Formula, Symmetry, System, Functional, Remark, Result
MgZrO3, R-3, -, DFT-HSE06, -, computed bandgap 6.23 eV
NbNiAs2, Pnma, -, DFT-r2SCAN, -, E_form -0.55 eV per atom
Hf3Zr2Ni2, No. 65, -, DFT-r2SCAN, -, net magnetic moment μ 0.00 Bohr magnetons per atom
Sr2Cu2CoO2S2, No. 139, (0 0 1) slab, DFT-r2SCAN, may be polar, surface formation energy 1.53 J m-2
Rb2AgVSe4, No. 70, -, derived from G₀W₀@HSE06, -, G0W0 correction to the HSE06 band gap 0.47 eV
NaGaP, No. 12, -, DFT-r2SCAN, -, net magnetic moment μ 0.00 Bohr magnetons per atom
Pr2SnSi2S8, No. 9, -, GW (G₀W₀@HSE06), 4f levels left out, computed bandgap 3.60 eV
Ba2AgScO4, No. 123, -, DD-r²SCANH with spin-orbit coupling, -, DD-r2SCANH minimum direct gap minus fundamental gap 0.19 eV